{"compound": "amorphous SiO2 surface with an OH density of 4.1 nm⁻²", "system": "reaction O-H* + SiHCl3 → O-SiHCl2* + HCl (first ligand exchange), 1.45 nm² cell", "method": "transition-state theory on r2SCAN+rVV10", "remark": "this method missed its lab check on barriers; one patch of a glass that a learned potential made", "log10 k_ads→TS (k in s⁻¹) at 300 °C": 3.5, "log10 k_ads→TS (k in s⁻¹) at 400 °C": 4.7}
{"compound": "clean Si(001)-2×1", "system": "reaction C2H4(g) → C2H4* (addition to dangling bonds; one C atom bonds to each site) at neighbouring atoms of two dimers in one row (bare Si and bare Si), 2.36 nm² cell", "method": "transition-state theory on rev-vdW-DF2//r2SCAN+rVV10", "remark": "r2SCAN+rVV10 missed its lab check on barriers; a state with two lone dangling bonds may have a lower, spin-polarized form", "log10 k_ads→TS (k in s⁻¹) at 1000 °C": 12.1}
{"compound": "chlorine-terminated Si(001)-2×1 surface", "system": "reaction SiCl2(g) + Cl* → SiCl3* (insertion in a surface bond) at a surface Ge atom next to Ge, 2.36 nm² cell", "method": "transition-state theory on ωB97M-V//r2SCAN+rVV10 with a CCSD(T) cluster correction", "remark": "not checked against measurements", "log10 k_ads→TS (k in s⁻¹) at 800 °C": 9.9}
{"compound": "Ge(001)-(2×1) with no spectator adsorbates around the reaction site", "system": "reaction C(CH3)3* → H* + CH2C(CH3)2(g) (β-hydride elimination; the group's β H atom goes to a surface Ge atom that is two bonds from its site) at the two atoms of one dimer (Ge-C(CH3)3 and Ge-H), 2.56 nm² cell", "method": "transition-state theory on HSE06-D3(BJ)//r2SCAN+rVV10", "remark": "not checked against measurements", "decadic logarithm of the kinetic constant for passing over the barrier, k in s⁻¹, at 300 °C": -4.0, "decadic logarithm of the kinetic constant for passing over the barrier, k in s⁻¹, at 400 °C": -1.5, "decadic logarithm of the kinetic constant for passing over the barrier, k in s⁻¹, at 500 °C": 0.5}